First-principles data

Calculations on In on Al's site near the interface of Al2O3 on As-terminated In0.5Ga0.5As(001) (a-Al$_{2}$O$_{3}$ region, 5.1 Å from interface 1 (top face of As-terminated In$_{0.5}$Ga$_{0.5}$As(001) facing Al$_{2}$O$_{3}$), 5-fold coordinated to O) with HISS (remark: one site in one model; one charge is only metastable; the glass itself may hold the carrier; includes a wider rearrangement of the stack; not converged with the cell's size; the same calculation in HSE06 missed its lab check) yield a (0/-1) charge transition level above the VBM of In$_{0.5}$Ga$_{0.5}$As of 1.53 eV and a (0/-2) charge transition level above the VBM of In$_{0.5}$Ga$_{0.5}$As of 1.02 eV.
Calculations on a near-interface V_In in a pseudomorphic In$_{0.5}$Ga$_{0.5}$As/InP(001) heterostructure (In$_{0.5}$Ga$_{0.5}$As side of interface 1, depth 8.1 Å, 4 As first neighbours) with hybrid DFT (HSE06) (remark: one site in one model; one charge is only metastable; the defect moves or rebonds away from this site; not converged with the cell's size; this method missed its lab check) yield a (+2/+1) charge transition level above the VBM of In$_{0.5}$Ga$_{0.5}$As of -0.20 eV, an E$_{C}$ − E$_{t}$ (+2/+1, In$_{0.5}$Ga$_{0.5}$As) of 0.71 eV, a (+2/+1) charge transition level above the VBM of InP of 0.27 eV, an E$_{C}$ − E$_{t}$ (+2/+1, InP) of 1.05 eV, a (+1/0) charge transition level above the VBM of In$_{0.5}$Ga$_{0.5}$As of 0.79 eV and an E$_{C}$ − E$_{t}$ (+1/0, In$_{0.5}$Ga$_{0.5}$As) of -0.27 eV.